Computed values

SrZrO3 in its perovskite form, (110) epilayer with 0% biaxial strain, sp. gr. P-1, pseudocubic a ≤ b | LDA (remark: the same calculation in r2SCAN+rVV10 missed its lab check; r2SCAN+rVV10 missed a lab check of how strain shifts anatase's soft mode) | soft-mode frequency along the a axis 117 cm⁻¹ | wavenumber of the soft transverse optical phonon polarised along b 153 cm⁻¹ | soft phonon frequency for polarization along c 153 cm⁻¹ | relative contribution of the soft mode to the lattice dielectric constant along a 0.36 | soft-mode fraction of the ionic dielectric tensor component ε_ion,bb 0.15 | fraction of the c-axis ionic permittivity due to the soft mode 0.14